Calculated properties

DFT (LDA) gives an Al substitutional on Zn (Al(Zn)) (site 2 of 3) in monoclinic CdZn3S2Se2 [Pm, No. 6] (1 in 12) a calculated largest eigenvalue gap in the neighborhood of the Fermi level of 1.131 eV and a calculated E_gap (HOMO-LUMO) of 0.000 eV.